Relaxed structures from a DFT study of these cases:
- bis(ethylcyclopentadienyl)ruthenium adsorbed on a full inhibitor layer of butyl(dimethylamino)dimethylsilane (bound by SiMe2(nBu)(NMe2) → SiC8H20N* + ½ H2; 1.9 per nm²) on bare Ru(0001)
- the reaction Ru(EtCp)2 → C14H17Ru* + H* (by C-H scission; Ru(EtCp)2 = bis(ethylcyclopentadienyl)ruthenium) at a full inhibitor layer of butyl(dimethylamino)dimethylsilane (bound by SiMe2(nBu)(NMe2) → SiC8H20N* + ½ H2; 1.9 per nm²) on bare Ru(0001)
- bis(ethylcyclopentadienyl)ruthenium adsorbed on a full inhibitor layer of butyl(dimethylamino)dimethylsilane (bound by SiMe2(nBu)(NMe2) → SiC8H20N* + ½ H2; 1.9 per nm²), less one molecule per cell, on bare Ru(0001)
- the reaction Ru(EtCp)2 → C14H17Ru* + H* (by C-H scission; Ru(EtCp)2 = bis(ethylcyclopentadienyl)ruthenium) at a full inhibitor layer of butyl(dimethylamino)dimethylsilane (bound by SiMe2(nBu)(NMe2) → SiC8H20N* + ½ H2; 1.9 per nm²), less one molecule per cell, on bare Ru(0001)

They can include metastable forms and reference structures, such as a clean host or a free molecule. Learned potentials proposed many of the starting structures, and made any amorphous part.

A slab (C30H58N2Ru101Si2), relaxed in r2SCAN+rVV10 with the first 50 atoms held:
193
Lattice="13.485 0 0 -6.7425 11.6784 0 0 0 27.5" pbc="T T F"
Ru 0 1.557 6
Ru 2.697 1.557 6
Ru 5.394 1.557 6
Ru 8.091 1.557 6
Ru 10.788 1.557 6
Ru -1.349 3.893 6
Ru 1.348 3.893 6
Ru 4.045 3.893 6
Ru 6.742 3.893 6
Ru 9.439 3.893 6
Ru -2.697 6.229 6
Ru 0 6.229 6
Ru 2.697 6.229 6
Ru 5.394 6.229 6
Ru 8.091 6.229 6
Ru -4.046 8.564 6
Ru -1.349 8.564 6
Ru 1.348 8.564 6
Ru 4.045 8.564 6
Ru 6.742 8.564 6
Ru -5.394 10.9 6
Ru -2.697 10.9 6
Ru 0 10.9 6
Ru 2.697 10.9 6
Ru 5.394 10.9 6
Ru 1.348 0.779 8.126
Ru 4.045 0.779 8.126
Ru 6.742 0.779 8.126
Ru 9.439 0.779 8.126
Ru 12.136 0.779 8.126
Ru 0 3.114 8.126
Ru 2.697 3.114 8.126
Ru 5.394 3.114 8.126
Ru 8.091 3.114 8.126
Ru 10.788 3.114 8.126
Ru -1.349 5.45 8.126
Ru 1.348 5.45 8.126
Ru 4.045 5.45 8.126
Ru 6.742 5.45 8.126
Ru 9.439 5.45 8.126
Ru -2.697 7.786 8.126
Ru 0 7.786 8.126
Ru 2.697 7.786 8.126
Ru 5.394 7.786 8.126
Ru 8.091 7.786 8.126
Ru -4.046 10.121 8.126
Ru -1.349 10.121 8.126
Ru 1.348 10.121 8.126
Ru 4.045 10.121 8.126
Ru 6.742 10.121 8.126
Ru -0.006 1.563 10.245
Ru 2.7 1.563 10.247
Ru 1.349 3.894 10.248
Ru 6.744 3.889 10.221
Ru 2.688 6.23 10.237
Ru 5.406 6.229 10.239
Ru -4.05 8.556 10.248
Ru 4.03 8.571 10.223
Ru -5.398 10.902 10.229
Ru 0.001 10.896 10.242
Ru 2.701 10.906 10.248
Ru 5.394 1.553 10.254
Ru 8.091 1.557 10.254
Ru 10.792 1.553 10.267
Ru -1.345 3.887 10.252
Ru 4.047 3.89 10.254
Ru 9.44 3.888 10.264
Ru -2.707 6.229 10.254
Ru 0.002 6.233 10.253
Ru 8.079 6.226 10.27
Ru -1.338 8.564 10.262
Ru 1.336 8.557 10.256
Ru 6.742 8.552 10.26
Ru -2.682 10.896 10.254
Ru 5.391 10.903 10.261
Ru 1.352 0.765 12.318
Ru 4.056 0.805 12.291
Ru 6.742 0.801 12.297
Ru 9.43 0.791 12.285
Ru 0.011 3.131 12.289
Ru 2.713 3.118 12.297
Ru 5.394 3.114 12.301
Ru 8.074 3.095 12.288
Ru 10.781 3.115 12.295
Ru -1.34 5.411 12.289
Ru 1.362 5.413 12.287
Ru 4.048 5.443 12.296
Ru 6.703 5.419 12.342
Ru 9.457 5.412 12.332
Ru -2.685 7.773 12.271
Ru 2.723 7.788 12.267
Ru 5.385 7.784 12.302
Ru 1.379 10.123 12.297
Ru 4.033 10.093 12.277
Ru 6.763 10.124 12.303
Ru -4.06 10.154 12.29
Ru 12.127 0.787 12.401
Ru -0.001 7.765 12.379
Ru -1.379 10.129 12.354
Ru 8.021 7.725 12.538
H -4.248 7.775 13.86
C -5.488 11.146 14.045
H 7.26 10.285 14.218
H 8.766 4.96 14.414
H 1.788 10.03 14.375
Ru 6.421 7.007 14.503
C -1.763 10.074 14.479
H -4.54 10.754 14.469
H -1.034 5.768 14.57
N -0.055 7.651 14.641
H 7.041 0.475 14.675
N 12.213 0.742 14.732
H 0.803 3.158 14.722
H 3.604 5.939 14.669
C 8.558 7.223 14.729
H -2.679 9.52 14.728
H 1.306 6.043 14.759
H -2.123 7.173 14.759
H 2.046 7.656 14.803
H -1.91 11.102 14.835
H 3.778 11.161 14.762
H 5.318 10.314 14.938
H 8.746 0.588 14.976
H 10.477 1.911 14.984
H -1.509 2.84 14.953
C 9.009 5.845 15.016
C -1.154 6.759 15.047
H 5.12 3.652 15.145
C 1.195 7.067 15.148
Si 0.477 0.699 15.221
H 4.029 8.568 15.165
C 4.77 11.214 15.222
C 11.522 1.913 15.309
C 4.409 6.365 15.261
C 1.223 10.294 15.307
C 7.828 0.138 15.376
H 2.238 2.399 15.373
Si -0.362 9.296 15.373
C 1.147 2.424 15.46
C 4.624 7.75 15.541
C -4.548 7.974 15.934
C 5.394 5.599 15.955
H -4.674 9.043 16.044
C 5.343 4.122 16.112
H -1.159 6.602 16.13
H 1.903 9.948 16.1
H 1.21 7.017 16.247
H 5.54 1.398 16.284
C 9.488 5.776 16.305
H 4.652 11.239 16.315
H 11.553 1.885 16.408
H 6.312 3.738 16.442
H 9.705 3.673 16.395
C 5.728 7.845 16.44
H 0.889 2.784 16.463
C 6.201 6.523 16.674
C 7.533 0.739 16.75
H 7.949 1.753 16.777
H 3.292 4.226 16.806
H -4.027 11.226 16.843
H -1.492 4.505 16.903
C -4.031 7.107 16.857
H 6.137 8.75 16.859
H 6.985 10.565 16.89
C -6.168 11.607 16.944
C 6.046 0.827 17.065
C 4.239 3.786 17.125
C 9.824 4.53 17.063
H -1.175 11.528 17.106
H 4.093 2.711 17.222
C -0.71 8.924 17.196
H 7.073 6.263 17.256
H -1.767 8.707 17.363
H 8.062 0.172 17.526
C -4.761 11.643 17.549
H -0.122 0.435 17.627
H -0.134 8.07 17.563
H 2.29 1.003 17.716
C -2.261 4.523 17.678
H -0.434 9.774 17.823
H 9.092 4.392 17.87
H -3.733 7.365 17.867
H 5.867 1.323 18.022
H 4.479 4.191 18.111
H 11.367 3.648 18.315
H -2.095 5.412 18.293
H -4.939 9.827 18.679
H -2.531 10.53 18.856
C -4.671 10.875 18.864
C -3.296 10.953 19.511
H -5.43 11.265 19.552
H 3.725 0.312 19.714
H -3.263 10.407 20.456

A slab (C30H58N2Ru101Si2), relaxed in r2SCAN+rVV10 with the first 50 atoms held:
193
Lattice="13.485 0 0 -6.7425 11.6784 0 0 0 27.5" pbc="T T F"
Ru 0 1.557 6
Ru 2.697 1.557 6
Ru 5.394 1.557 6
Ru 8.091 1.557 6
Ru 10.788 1.557 6
Ru -1.349 3.893 6
Ru 1.348 3.893 6
Ru 4.045 3.893 6
Ru 6.742 3.893 6
Ru 9.439 3.893 6
Ru -2.697 6.229 6
Ru 0 6.229 6
Ru 2.697 6.229 6
Ru 5.394 6.229 6
Ru 8.091 6.229 6
Ru -4.046 8.564 6
Ru -1.349 8.564 6
Ru 1.348 8.564 6
Ru 4.045 8.564 6
Ru 6.742 8.564 6
Ru -5.394 10.9 6
Ru -2.697 10.9 6
Ru 0 10.9 6
Ru 2.697 10.9 6
Ru 5.394 10.9 6
Ru 1.348 0.779 8.126
Ru 4.045 0.779 8.126
Ru 6.742 0.779 8.126
Ru 9.439 0.779 8.126
Ru 12.136 0.779 8.126
Ru 0 3.114 8.126
Ru 2.697 3.114 8.126
Ru 5.394 3.114 8.126
Ru 8.091 3.114 8.126
Ru 10.788 3.114 8.126
Ru -1.349 5.45 8.126
Ru 1.348 5.45 8.126
Ru 4.045 5.45 8.126
Ru 6.742 5.45 8.126
Ru 9.439 5.45 8.126
Ru -2.697 7.786 8.126
Ru 0 7.786 8.126
Ru 2.697 7.786 8.126
Ru 5.394 7.786 8.126
Ru 8.091 7.786 8.126
Ru -4.046 10.121 8.126
Ru -1.349 10.121 8.126
Ru 1.348 10.121 8.126
Ru 4.045 10.121 8.126
Ru 6.742 10.121 8.126
Ru -0.003 1.562 10.244
Ru 2.699 1.564 10.247
Ru -1.346 3.888 10.25
Ru 1.349 3.895 10.248
Ru 6.744 3.885 10.223
Ru 2.688 6.233 10.237
Ru 5.405 6.23 10.237
Ru -4.052 8.555 10.245
Ru 4.03 8.571 10.226
Ru -5.4 10.901 10.229
Ru 0.004 10.899 10.237
Ru 5.392 1.554 10.25
Ru 8.092 1.556 10.255
Ru 10.793 1.553 10.264
Ru 4.044 3.891 10.254
Ru 9.442 3.888 10.266
Ru -2.707 6.229 10.254
Ru 0.003 6.235 10.254
Ru 8.08 6.225 10.267
Ru -1.337 8.565 10.262
Ru 1.337 8.561 10.259
Ru 6.741 8.551 10.263
Ru -2.682 10.897 10.253
Ru 2.7 10.905 10.253
Ru 5.39 10.904 10.263
Ru 1.354 0.761 12.32
Ru 4.058 0.804 12.291
Ru 6.747 0.798 12.296
Ru 9.42 0.788 12.292
Ru 0.016 3.136 12.285
Ru 2.706 3.118 12.297
Ru 5.394 3.107 12.299
Ru 8.075 3.085 12.29
Ru 10.779 3.113 12.295
Ru -1.337 5.414 12.288
Ru 1.36 5.414 12.286
Ru 6.709 5.423 12.324
Ru 9.458 5.41 12.331
Ru 4.046 5.451 12.298
Ru -2.683 7.77 12.27
Ru 2.72 7.797 12.274
Ru 5.385 7.78 12.305
Ru -1.384 10.128 12.348
Ru 1.371 10.138 12.302
Ru 4.028 10.092 12.283
Ru 6.757 10.123 12.306
Ru -4.06 10.155 12.287
Ru 12.138 0.797 12.393
Ru 0.001 7.77 12.386
Ru 8.018 7.716 12.543
H -4.244 7.763 13.868
C -5.493 11.108 14.035
H 7.228 10.266 14.211
H 8.829 4.949 14.399
C -1.867 10.018 14.439
Ru 6.431 6.99 14.502
H 1.625 10.544 14.527
H -4.556 10.686 14.453
H -0.928 5.743 14.599
H 3.645 5.79 14.612
N 12.266 0.817 14.713
C 8.571 7.204 14.73
N -0.044 7.673 14.652
H -2.755 9.41 14.664
H 10.682 2.204 14.844
H 1.123 3.06 14.77
H 5.16 3.581 14.804
H 1.398 6.145 14.821
H -2.083 7.088 14.803
H 2.052 7.796 14.791
H -2.073 11.028 14.823
H 3.7 11.435 14.804
H 6.762 0.606 14.937
H -1.197 2.926 14.947
H 5.14 10.416 14.911
C 9.042 5.833 15.016
C -1.091 6.727 15.078
Si 0.515 0.651 15.239
C 4.458 6.193 15.215
C 1.239 7.174 15.171
C 4.707 11.37 15.225
C 11.69 2.065 15.251
H 3.999 8.388 15.331
Si -0.446 9.304 15.356
H 2.415 2.154 15.529
C 1.33 2.305 15.535
C 1.024 10.454 15.455
H 9.044 1.271 15.605
H 6.713 3.681 15.612
C 4.622 7.556 15.621
C 5.654 3.933 15.721
C 7.23 0.165 15.833
C 5.502 5.412 15.808
C -4.57 7.954 15.947
H -4.717 9.019 16.061
H -1.068 6.576 16.163
H 1.717 10.072 16.216
H 11.629 2.029 16.349
C 9.503 5.763 16.31
H 1.262 7.173 16.271
H 4.637 11.398 16.32
C 8.269 1.144 16.365
H 9.761 3.663 16.398
H 7.795 2.124 16.473
H 1.042 2.697 16.517
C 5.731 7.612 16.519
H 6.425 0.075 16.575
C 6.265 6.299 16.62
H 5.113 2.134 16.801
H 6.868 10.481 16.833
C 5.05 3.217 16.93
C -4.053 7.09 16.872
H -4.11 11.034 16.929
C -6.236 11.504 16.939
H -1.469 4.536 16.979
H 6.104 8.489 17.024
H 3.998 3.483 17.052
C 9.843 4.521 17.07
H 7.156 6.027 17.165
C -0.868 8.978 17.166
H -1.86 8.539 17.278
H -0.198 0.343 17.605
C -4.861 11.457 17.612
H 2.647 11.457 17.648
C 8.877 0.742 17.701
C -2.262 4.541 17.73
H -0.146 8.323 17.663
H -0.86 9.927 17.707
H 2.225 0.796 17.831
H 5.574 3.484 17.852
H 9.089 4.363 17.854
H -3.785 7.344 17.892
H 9.606 1.482 18.042
H -2.131 5.431 18.349
H 11.362 3.667 18.37
H 8.103 0.661 18.47
H -5.18 9.616 18.668
C -4.871 10.642 18.902
H -2.755 10.184 18.979
C -3.525 10.629 19.612
H -5.642 11.047 19.567
H -3.204 11.644 19.86
H -3.564 10.055 20.54

A slab (C16H40N2Ru100Si2), relaxed in r2SCAN+rVV10 with the first 50 atoms held:
160
Lattice="13.485 0 0 -6.7425 11.6784 0 0 0 27.5" pbc="T T F"
Ru 0 1.557 6
Ru 2.697 1.557 6
Ru 5.394 1.557 6
Ru 8.091 1.557 6
Ru 10.788 1.557 6
Ru -1.349 3.893 6
Ru 1.348 3.893 6
Ru 4.045 3.893 6
Ru 6.742 3.893 6
Ru 9.439 3.893 6
Ru -2.697 6.229 6
Ru 0 6.229 6
Ru 2.697 6.229 6
Ru 5.394 6.229 6
Ru 8.091 6.229 6
Ru -4.046 8.564 6
Ru -1.349 8.564 6
Ru 1.348 8.564 6
Ru 4.045 8.564 6
Ru 6.742 8.564 6
Ru -5.394 10.9 6
Ru -2.697 10.9 6
Ru 0 10.9 6
Ru 2.697 10.9 6
Ru 5.394 10.9 6
Ru 1.348 0.779 8.126
Ru 4.045 0.779 8.126
Ru 6.742 0.779 8.126
Ru 9.439 0.779 8.126
Ru 12.136 0.779 8.126
Ru 0 3.114 8.126
Ru 2.697 3.114 8.126
Ru 5.394 3.114 8.126
Ru 8.091 3.114 8.126
Ru 10.788 3.114 8.126
Ru -1.349 5.45 8.126
Ru 1.348 5.45 8.126
Ru 4.045 5.45 8.126
Ru 6.742 5.45 8.126
Ru 9.439 5.45 8.126
Ru -2.697 7.786 8.126
Ru 0 7.786 8.126
Ru 2.697 7.786 8.126
Ru 5.394 7.786 8.126
Ru 8.091 7.786 8.126
Ru -4.046 10.121 8.126
Ru -1.349 10.121 8.126
Ru 1.348 10.121 8.126
Ru 4.045 10.121 8.126
Ru 6.742 10.121 8.126
Ru 2.693 1.556 10.245
Ru 5.392 1.558 10.247
Ru 1.349 3.892 10.248
Ru 6.741 3.893 10.246
Ru 2.695 6.228 10.241
Ru -5.405 10.914 10.234
Ru 0.002 10.902 10.226
Ru -0.007 1.56 10.253
Ru 8.086 1.559 10.258
Ru 10.784 1.554 10.255
Ru -1.35 3.894 10.256
Ru 4.047 3.892 10.251
Ru 9.435 3.895 10.262
Ru -2.701 6.228 10.257
Ru -0.001 6.237 10.254
Ru 5.392 6.227 10.251
Ru 8.091 6.23 10.252
Ru -4.053 8.56 10.251
Ru -1.331 8.563 10.259
Ru 1.338 8.564 10.262
Ru 4.045 8.564 10.258
Ru 6.736 8.555 10.251
Ru -2.682 10.903 10.254
Ru 2.697 10.899 10.252
Ru 5.386 10.905 10.262
Ru 1.333 0.756 12.347
Ru 4.064 0.811 12.294
Ru 6.725 0.782 12.298
Ru 9.397 0.781 12.289
Ru 0.018 3.141 12.286
Ru 2.707 3.105 12.297
Ru 5.387 3.115 12.304
Ru 8.081 3.115 12.302
Ru 10.761 3.136 12.299
Ru -1.361 5.417 12.295
Ru 1.372 5.412 12.281
Ru 4.045 5.441 12.3
Ru 9.428 5.447 12.31
Ru 6.741 5.453 12.308
Ru 8.072 7.741 12.298
Ru -2.709 7.799 12.319
Ru 2.728 7.783 12.293
Ru 5.394 7.77 12.303
Ru -1.386 10.091 12.341
Ru 1.352 10.149 12.297
Ru 4.021 10.093 12.295
Ru 6.744 10.107 12.315
Ru -4.065 10.151 12.279
Ru 12.098 0.815 12.39
Ru 0.051 7.742 12.405
C -5.671 11.138 14.074
C -2.196 9.272 14.159
H 7.045 10.276 14.197
H -2.653 8.222 14.251
H -4.766 10.701 14.531
H -2.956 9.9 14.645
N 12.056 0.861 14.71
N 0.132 7.598 14.705
H 1.179 10.571 14.653
H 5.977 0.409 14.773
H 0.95 3.018 14.81
H -0.043 5.494 14.754
H 2.099 8.393 14.842
H 3.425 11.6 14.779
H 10.473 2.254 14.861
H -1.397 2.979 14.893
H -1.591 6.352 14.87
H 2 6.623 14.88
H 4.795 10.479 14.868
H 8.218 1.387 15.186
C 11.497 2.128 15.233
C -0.543 6.37 15.185
C 1.519 7.547 15.219
C 4.428 11.457 15.196
Si 0.284 0.636 15.287
Si -0.733 9.077 15.292
C 0.477 10.49 15.505
H 2.201 2.116 15.63
C 1.118 2.275 15.595
C 6.533 0.167 15.696
C 7.486 1.32 16.002
H 6.924 2.259 15.964
H 11.465 2.119 16.333
H -0.496 6.297 16.279
H 1.533 7.561 16.319
H 4.354 11.467 16.291
H 1.095 10.245 16.379
H 5.775 0.105 16.489
H 0.802 2.693 16.557
H 6.486 10.47 16.862
C -1.369 8.739 17.031
H -4.507 10.702 17.017
C -6.539 11.46 16.969
H -2.19 8.02 17.053
C 8.196 1.2 17.343
H 8.823 0.307 17.395
H -1.746 9.68 17.441
H 8.84 2.064 17.524
H 13.025 0.354 17.632
C -5.175 11.303 17.649
H -0.585 8.388 17.708
H 2.052 0.603 17.757
H 7.476 1.146 18.164
H 7.727 9.671 18.918
C -5.277 10.65 19.025
H -3.27 9.841 19.143
H -5.948 11.251 19.649
C -3.931 10.492 19.717
H -3.431 11.458 19.828
H -4.04 10.058 20.712

A slab (C16H40N2Ru100Si2), relaxed in r2SCAN+rVV10 with the first 50 atoms held:
160
Lattice="13.485 0 0 -6.7425 11.6784 0 0 0 27.5" pbc="T T F"
Ru 0 1.557 6
Ru 2.697 1.557 6
Ru 5.394 1.557 6
Ru 8.091 1.557 6
Ru 10.788 1.557 6
Ru -1.349 3.893 6
Ru 1.348 3.893 6
Ru 4.045 3.893 6
Ru 6.742 3.893 6
Ru 9.439 3.893 6
Ru -2.697 6.229 6
Ru 0 6.229 6
Ru 2.697 6.229 6
Ru 5.394 6.229 6
Ru 8.091 6.229 6
Ru -4.046 8.564 6
Ru -1.349 8.564 6
Ru 1.348 8.564 6
Ru 4.045 8.564 6
Ru 6.742 8.564 6
Ru -5.394 10.9 6
Ru -2.697 10.9 6
Ru 0 10.9 6
Ru 2.697 10.9 6
Ru 5.394 10.9 6
Ru 1.348 0.779 8.126
Ru 4.045 0.779 8.126
Ru 6.742 0.779 8.126
Ru 9.439 0.779 8.126
Ru 12.136 0.779 8.126
Ru 0 3.114 8.126
Ru 2.697 3.114 8.126
Ru 5.394 3.114 8.126
Ru 8.091 3.114 8.126
Ru 10.788 3.114 8.126
Ru -1.349 5.45 8.126
Ru 1.348 5.45 8.126
Ru 4.045 5.45 8.126
Ru 6.742 5.45 8.126
Ru 9.439 5.45 8.126
Ru -2.697 7.786 8.126
Ru 0 7.786 8.126
Ru 2.697 7.786 8.126
Ru 5.394 7.786 8.126
Ru 8.091 7.786 8.126
Ru -4.046 10.121 8.126
Ru -1.349 10.121 8.126
Ru 1.348 10.121 8.126
Ru 4.045 10.121 8.126
Ru 6.742 10.121 8.126
Ru 2.693 1.556 10.245
Ru 5.391 1.558 10.246
Ru 1.35 3.892 10.247
Ru 6.741 3.893 10.246
Ru 2.695 6.228 10.241
Ru -5.405 10.914 10.233
Ru 0.002 10.901 10.226
Ru -0.007 1.56 10.253
Ru 8.086 1.559 10.257
Ru 10.784 1.554 10.255
Ru -1.35 3.894 10.256
Ru 4.047 3.892 10.251
Ru 9.435 3.895 10.262
Ru -2.7 6.228 10.256
Ru -0.001 6.237 10.254
Ru 5.392 6.228 10.251
Ru 8.091 6.23 10.251
Ru -4.053 8.559 10.25
Ru -1.331 8.563 10.259
Ru 1.338 8.564 10.261
Ru 4.045 8.564 10.259
Ru 6.736 8.556 10.252
Ru -2.682 10.903 10.254
Ru 2.698 10.899 10.253
Ru 5.386 10.905 10.262
Ru 1.333 0.754 12.348
Ru 4.064 0.81 12.294
Ru 6.727 0.781 12.296
Ru 9.393 0.782 12.29
Ru 0.019 3.142 12.286
Ru 2.707 3.105 12.297
Ru 5.386 3.115 12.305
Ru 8.081 3.114 12.302
Ru 10.76 3.136 12.3
Ru -1.361 5.418 12.295
Ru 1.372 5.412 12.281
Ru 4.046 5.44 12.301
Ru 9.428 5.447 12.31
Ru 6.742 5.454 12.307
Ru 8.072 7.741 12.298
Ru -2.707 7.8 12.319
Ru 2.728 7.784 12.293
Ru 5.395 7.77 12.303
Ru -1.386 10.091 12.34
Ru 4.022 10.093 12.295
Ru 6.744 10.108 12.316
Ru -4.065 10.15 12.278
Ru 1.353 10.15 12.297
Ru 12.098 0.815 12.389
Ru 0.051 7.742 12.406
C -5.678 11.142 14.081
H -2.655 8.218 14.25
C -2.197 9.268 14.158
H 7.041 10.277 14.2
H -4.771 10.709 14.537
H -2.957 9.897 14.642
N 12.049 0.871 14.708
N 0.132 7.596 14.707
H 1.165 10.576 14.656
H 5.967 0.428 14.801
H 10.474 2.274 14.839
H 0.948 3.018 14.813
H -0.03 5.492 14.754
H 3.415 11.614 14.761
H -1.391 2.989 14.884
H -1.584 6.34 14.865
H 2.005 6.632 14.876
H 2.094 8.402 14.851
H 4.782 10.492 14.876
H 8.206 1.38 15.209
C 11.494 2.143 15.221
C -0.538 6.364 15.184
C 1.519 7.55 15.222
C 4.412 11.473 15.192
Si 0.273 0.638 15.291
H 6.25 2.912 15.326
Si -0.738 9.072 15.295
C 0.467 10.49 15.51
H 2.196 2.112 15.633
C 1.113 2.274 15.599
C 6.524 0.163 15.717
C 7.493 1.293 16.041
C 6.787 2.626 16.237
H 11.45 2.139 16.32
H -0.494 6.291 16.278
H 1.532 7.556 16.322
H 4.323 11.492 16.285
H 1.092 10.254 16.383
H 5.765 0.096 16.509
H 7.492 3.429 16.462
H 0.798 2.694 16.56
H 8.078 1.031 16.933
H 6.438 10.492 16.881
H -2.196 8.002 17.045
C -1.379 8.727 17.03
H -4.564 10.619 17.018
C -6.557 11.468 16.975
H 6.061 2.573 17.052
H -1.764 9.663 17.443
H 13.032 0.387 17.641
C -5.189 11.275 17.639
H 2.086 0.554 17.698
H -0.595 8.377 17.708
H 7.646 9.735 18.988
C -5.293 10.683 19.041
H -3.347 9.733 19.141
C -3.938 10.462 19.699
H -5.902 11.351 19.66
H -3.365 11.392 19.74
H -4.042 10.091 20.72

A slab (C30H58N2Ru101Si2), relaxed in r2SCAN+rVV10 with the first 50 atoms held:
193
Lattice="13.485 0 0 -6.7425 11.6784 0 0 0 27.5" pbc="T T F"
Ru 0 1.557 6
Ru 2.697 1.557 6
Ru 5.394 1.557 6
Ru 8.091 1.557 6
Ru 10.788 1.557 6
Ru -1.349 3.893 6
Ru 1.348 3.893 6
Ru 4.045 3.893 6
Ru 6.742 3.893 6
Ru 9.439 3.893 6
Ru -2.697 6.229 6
Ru 0 6.229 6
Ru 2.697 6.229 6
Ru 5.394 6.229 6
Ru 8.091 6.229 6
Ru -4.046 8.564 6
Ru -1.349 8.564 6
Ru 1.348 8.564 6
Ru 4.045 8.564 6
Ru 6.742 8.564 6
Ru -5.394 10.9 6
Ru -2.697 10.9 6
Ru 0 10.9 6
Ru 2.697 10.9 6
Ru 5.394 10.9 6
Ru 1.348 0.779 8.126
Ru 4.045 0.779 8.126
Ru 6.742 0.779 8.126
Ru 9.439 0.779 8.126
Ru 12.136 0.779 8.126
Ru 0 3.114 8.126
Ru 2.697 3.114 8.126
Ru 5.394 3.114 8.126
Ru 8.091 3.114 8.126
Ru 10.788 3.114 8.126
Ru -1.349 5.45 8.126
Ru 1.348 5.45 8.126
Ru 4.045 5.45 8.126
Ru 6.742 5.45 8.126
Ru 9.439 5.45 8.126
Ru -2.697 7.786 8.126
Ru 0 7.786 8.126
Ru 2.697 7.786 8.126
Ru 5.394 7.786 8.126
Ru 8.091 7.786 8.126
Ru -4.046 10.121 8.126
Ru -1.349 10.121 8.126
Ru 1.348 10.121 8.126
Ru 4.045 10.121 8.126
Ru 6.742 10.121 8.126
Ru 10.795 1.55 10.245
Ru 1.343 3.896 10.244
Ru 4.053 3.891 10.247
Ru 6.732 3.879 10.245
Ru 2.685 6.229 10.222
Ru 5.386 6.236 10.239
Ru 8.09 6.225 10.222
Ru -4.056 8.566 10.24
Ru 0.003 10.903 10.224
Ru 2.702 10.898 10.248
Ru -0.004 1.552 10.261
Ru 2.699 1.556 10.259
Ru 5.39 1.555 10.253
Ru 8.093 1.551 10.261
Ru -1.344 3.893 10.253
Ru 9.439 3.894 10.26
Ru -2.7 6.219 10.259
Ru 0.003 6.242 10.251
Ru -1.335 8.563 10.254
Ru 1.333 8.568 10.254
Ru 4.051 8.563 10.263
Ru 6.731 8.563 10.268
Ru -5.405 10.904 10.268
Ru -2.688 10.909 10.255
Ru 5.394 10.909 10.258
Ru 1.37 0.801 12.317
Ru 4.065 0.82 12.301
Ru 6.731 0.764 12.297
Ru 9.413 0.765 12.286
Ru 0.029 3.145 12.285
Ru 2.701 3.134 12.294
Ru 5.375 3.12 12.336
Ru 8.091 3.062 12.304
Ru 10.795 3.12 12.292
Ru -1.33 5.433 12.308
Ru 1.363 5.418 12.284
Ru 4.013 5.42 12.322
Ru 9.419 5.435 12.312
Ru 8.117 7.744 12.314
Ru -2.687 7.805 12.281
Ru 2.696 7.788 12.283
Ru 5.366 7.764 12.335
Ru -4.021 10.141 12.291
Ru -1.39 10.116 12.334
Ru 1.364 10.148 12.277
Ru 4.026 10.084 12.282
Ru 12.111 0.797 12.395
Ru 6.76 5.404 12.366
Ru 0.02 7.799 12.392
Ru 6.732 10.115 12.356
H -2.682 4.684 13.367
C -2.442 9.33 14.064
H -2.75 8.228 14.185
H 1.747 1.425 14.318
C 7.535 5.73 14.287
H 8.617 2.883 14.413
H 7.425 7.948 14.373
Ru 5.401 5.677 14.459
C 8.058 7.076 14.529
H -3.322 9.882 14.471
C 6.792 10.041 14.488
H 2.135 7.617 14.568
H 9.855 0.724 14.676
N 11.971 0.885 14.702
N 0.067 7.972 14.712
H -0.624 2.806 14.844
H 11.093 2.805 14.845
H 0.37 5.881 14.812
H 1.71 9.311 14.793
H 7.783 9.684 14.794
H 0.271 11.284 14.755
H 6.061 9.309 14.856
H 3.974 10.865 14.889
H 7.024 3.176 15.095
H -1.301 6.383 15.055
C 1.45 8.295 15.094
C 10.722 0.248 15.16
C 11.98 2.271 15.208
C 8.291 4.861 15.171
H 2.55 5.86 15.239
C 1.418 0.998 15.288
C 8.084 3.395 15.265
C -0.263 6.643 15.279
Si -1.056 9.279 15.317
H 3.044 3.202 15.377
Si 6.629 11.628 15.356
H 4.124 8.074 15.548
C 8.987 7.006 15.576
H 2.269 0.424 15.666
C 3.535 5.91 15.668
C -0.118 10.861 15.69
C 4.364 7.06 15.83
H 1.29 1.87 15.932
C 9.134 5.656 15.955
H 6.012 1.222 16.06
C 4.24 4.768 16.138
H -4.037 7.854 16.06
H 10.602 0.349 16.248
H 1.61 8.175 16.177
H 4.709 0.089 16.276
H 11.971 2.289 16.309
H 4.417 2.655 16.318
C 3.637 3.416 16.271
H 0.758 10.61 16.3
H -0.106 6.627 16.365
C 5.582 6.632 16.433
C 5.785 0.226 16.454
H 8.398 1.659 16.512
C 8.562 2.737 16.551
C 5.506 5.217 16.622
H 9.626 2.909 16.726
H 9.785 5.295 16.742
H 6.433 7.256 16.662
H -2.169 7.714 16.957
C -1.698 8.696 16.991
H 6.275 4.595 17.054
H -5.568 9.791 17.147
C 6.345 11.283 17.198
H 5.488 10.605 17.3
H 8.02 3.13 17.416
H 1.91 4.059 17.422
H -2.439 9.406 17.371
C 2.757 3.375 17.526
H 2.368 2.373 17.709
H -0.887 8.651 17.723
H 12.839 0.505 17.774
C -5.904 10.604 17.805
H -5.071 11.317 17.847
C 6.062 0.202 17.955
H 7.128 0.407 18.11
H -0.851 10.873 18.344
H 5.407 2.221 18.415
H 3.323 3.679 18.409
H 4.16 0.994 18.624
C 5.228 1.196 18.748
H -4.558 8.532 19.066
H 6.535 9.308 19.16
C 7.363 10.025 19.198
C -4.871 9.34 19.733
H 5.454 1.146 19.815
H -4.039 10.045 19.807
H 7.047 10.823 19.88
H -5.033 8.911 20.723
